DFT results

Si3N4, recoiling Si atom, β-Si3N4 structure, bonded to 4 N, 182-atom cell at 0 K, kicked along [-0.11 -0.13 0.24 1], 23° from pointing at a bonded neighbour, on a line that passes 0.7 Å from the N atom 1.6 Å ahead / r2SCAN molecular dynamics / farthest excursion of the struck atom (after a recoil of 11.9 eV): 1.04 Å / farthest excursion of the struck atom (after a recoil of 17.2 eV): 1.35 Å / farthest excursion of the struck atom (after a recoil of 20.6 eV): 1.51 Å / farthest excursion of the struck atom (after a recoil of 24.8 eV): 1.69 Å / farthest excursion of the struck atom (after a recoil of 29.7 eV): 1.88 Å / farthest excursion of the struck atom (after a recoil of 35.7 eV): 2.08 Å